Simulation summary

| Crystal | Case | Functional | Remark | Result |
|---|---|---|---|---|
| elementary step CH3OH* → CH3O* + H* over Mo(321) in the presence of 1.2 adsorbed PhEt molecules per nm² | 1.67 nm² cell, PhEt: ethylbenzene | r2SCAN+rVV10//rev-vdW-DF2 | the same calculation in rev-vdW-DF2 missed its lab check on clean surfaces' barriers; the clean surface's cell may differ in width | difference in gas-referenced transition-state energy between the covered and clean surfaces (covered − clean) 0.09 eV |
| GaN | pair made of Ga-site Mn and Ga-site In, Q = +2, S = 1, ~C1 | r2SCAN on HSE06 geometries | - | sum of Ga atomic spin populations 0.11 electrons; sum of In atomic spin populations 0.01 electrons; sum of Mn atomic spin populations 1.97 electrons; sum of N atomic spin populations -0.09 electrons |
| amorphous Nb2O5 with one added Zn atom | EF at midgap | HSE06 on r2SCAN geometries | not checked against measurements; a learned potential made the glass | q of the most stable charge state 2 e |
| (0001) surface of α-quartz SiO2 bearing 9.7 geminal silanols per nm² | band of the Si-O stretch of OH bonded to Si (mixed with the antisymmetric Si-O stretch of OH bonded to Si; the higher in wavenumber of 2 such; 3 modes per cell) at the reacting site after the step O-H* + HfCl4 → O-HfCl3* + HCl, A_cell = 1.4 nm² | rev-vdW-DF2 | the product may have lower forms | average length of the stretching bonds 1.624 Å |